AlLiSe2O8 (space group C2/m, monoclinic) | r2SCAN+D3(BJ) (remark: without LO-TO splitting) | highest Γ-point phonon frequency: 1003 1/cm
Hg2Cd3MgS6 (space group P3m1, trigonal), under uniaxial strain of +1.6% in the [11-20] direction, other dimensions fixed | SevenNet-l3i5+D3(BJ) (machine-learned potential) (remark: without LO-TO splitting) | highest Γ-point phonon frequency: 336 1/cm
fluorite-type platinum dialuminide (space group Fm-3m, cubic), -1.2% [111] uniaxial strain | rev-vdW-DF2 (remark: without LO-TO splitting) | highest Γ-point phonon frequency: 293 1/cm
Ru3Fe3NbTa2Ti3 (space group Cmm2, orthorhombic) | PET-OMat-S (machine-learned potential) (remark: without LO-TO splitting) | highest Γ-point phonon frequency: 299 1/cm